monoclinic AgNiSe3 (space group C2/m, no. 12), (010) surface plane, 5.8-Å-thick slab by DFT-PBEsol => work function 5.30 eV